First-principles data

monoclinic Ce2YRu2 (C2/c, No. 15)
functional: r2SCAN
average QTAIM atomic volume of Ce: 22.0 Å^3
average QTAIM atomic volume of Y: 17.4 Å^3
average QTAIM atomic volume of Ru: 25.8 Å^3